Calculated properties

tetragonal BCNiSc [No. 129] by r2SCAN, from the optical spectrum → Drude plasma frequency 2.88 eV
rock-salt YSb [Fm-3m] by r2SCAN, from the optical spectrum → Drude plasma frequency 2.12 eV
tetragonal BiGaSn2 [No. 122] by r2SCAN+rVV10, from the optical spectrum → Drude plasma frequency 1.54 eV
orthorhombic Cu3K2S5U [No. 63] by r2SCAN+rVV10, from the optical spectrum → Drude plasma frequency 1.17 eV
tetragonal La4OZn2 [No. 139] by r2SCAN, from the optical spectrum → Drude plasma frequency 2.41 eV
orthorhombic CrIrO4 [No. 65], wavelength: 633, thickness: 10 by r2SCAN, from the optical spectrum → Drude plasma frequency 2.41 eV
triclinic Fe4Ni3 [No. 2] by r2SCAN, from the optical spectrum → Drude plasma frequency 6.20 eV
tetragonal Mg2SnZr [No. 129] by r2SCAN, from the optical spectrum → Drude plasma frequency 4.80 eV
orthorhombic PSc4Se3 [No. 65], wavelength: 633, thickness: 10 by PBEsol, from the optical spectrum → Drude plasma frequency 3.92 eV
AlC3Nb4 MAX phase by r2SCAN, from the optical spectrum → Drude plasma frequency 3.06 eV
tetragonal Al4Ga4Mn4Y [No. 139] by r2SCAN, from the optical spectrum → Drude plasma frequency 3.71 eV
rhombohedral Ba3Pt2 [No. 148] by r2SCAN, from the optical spectrum → Drude plasma frequency 1.79 eV
Li2Pd3B [P4332] by r2SCAN, from the optical spectrum → Drude plasma frequency 2.82 eV
monoclinic Au5Ca4Ge3 [No. 8] by r2SCAN, from the optical spectrum → Drude plasma frequency 2.71 eV
hexagonal Bi3Ho10In3 [No. 189] by r2SCAN+rVV10, from the optical spectrum → Drude plasma frequency 1.58 eV
CaCu2In [Fm-3m] by r2SCAN, from the optical spectrum → Drude plasma frequency 6.46 eV